| formula | symmetry | system | method | remark | VBM depth below vacuum [eV] |
|---|---|---|---|---|---|
| monoclinic Pb<sub>3</sub>S<sub>2</sub>I<sub>2</sub> | C2/m | (110) facet, 12.3 Å slab | HSE06 | - | 5.9 |
| Pb2CdSTe2 | P-3m1 | (10-10) surface, 11.3 Å film | vdW-DF-cx | - | 4.5 |
| monoclinic Mg<sub>2</sub>C<sub>3</sub> | C2/m | (010) facet, 11.6 Å slab | HSE03 | - | 4.5 |
| CdZnS2 | Pna21 | (010) surface, 11.9 Å film | HSE06 | - | 6.8 |
| Ca2GeP2 | Cmc21 | (100) surface, 7.6 Å film | r2SCAN | - | 3.3 |
| trigonal GaAl<sub>2</sub>N<sub>2</sub>P | P3m1 | (11-20) facet, 5.0 Å slab | HISS | - | 5.8 |
| Cs4CrTe4 | I-42m | (110) surface, 5.3 Å film | PBEsol | - | 3.3 |
| rhombohedral La<sub>2</sub>FePdO<sub>6</sub> | R-3 | (11-20) facet, 5.6 Å slab | r2SCAN | not the ground state | 5.3 |
| beta-NaFeO2-type ZnGeN<sub>2</sub> | - | (010) facet, 16.0 Å slab | LAK | - | 6.2 |
| SrTeO4 | P2/c | (001) surface, 10.6 Å film | PBEsol | - | 6.3 |
| monoclinic CaTiF<sub>6</sub> | C2/m | (100) facet, 12.3 Å slab | TASK | - | 9.8 |
| MoO<sub>2</sub>Cl<sub>2</sub> | - | two-dimensional structure | r²SCAN+rVV10 | - | 8.5 |
| 4H-CdBr<sub>2</sub> | - | two-dimensional structure, 1 layer thick | mTASK | - | 7.9 |
| monoclinic In<sub>3</sub>GaNAs<sub>3</sub> | Cm | (010) facet, 6.0 Å slab | HSE06 | - | 5.4 |
| BeTl<sub>2</sub>SiTe<sub>4</sub> | - | (100) thin film, ~8 Å thick, indexed on the ordered crystal's axes | BEEF-vdW | - | 5.5 |
| orthorhombic MgCdZn<sub>3</sub>Te<sub>5</sub> | Imm2 | (100) facet, 4.4 Å slab | r2SCAN | - | 5.6 |
| tetragonal Cs<sub>2</sub>NiCl<sub>5</sub> | I4mm | (100) facet, 18.0 Å slab | LDA | - | 6.2 |
| In2Al3N5 | C2 | (100) surface, 7.3 Å film | r²SCAN+D3(BJ) | - | 4.1 |
| rhombohedral H<sub>3</sub>OBr | R3m | two-dimensional structure, 1 layer thick | TASK | doubtful | 8.3 |
| monoclinic AgCdGaTe<sub>3</sub> | Cm | (010) facet, 6.7 Å slab | r2SCAN | - | 5.3 |
| tetragonal MnFe<sub>2</sub>F<sub>8</sub> | I-42m | (101) facet, 4.3 Å slab | HISS | not the ground state; doubtful: this k-mesh is coarse for a metal | 9.7 |
| triclinic Ca<sub>2</sub>CrN<sub>3</sub> | P-1 | (100) facet, 9.4 Å slab | optB86b-vdW | - | 2.8 |
| monoclinic ZrVS<sub>4</sub> | Pc | (010) facet, 6.0 Å slab | r2SCAN | - | 6.3 |
| β-BiFeO<sub>3</sub> | Pnma | (001) facet, 8.1 Å slab | r2SCAN | not the ground state; doubtful | 5.2 |